Computed values

Q: What does r2SCAN give for WSi2 [I4/mmm] (C11b structure, in uniaxial strain normal to (100), lateral lattice held) (remark: past the first instability in r2SCAN)?
A: The minimum eigenvalue of the acoustic tensor at 18% tensile strain is 24.6 GPa.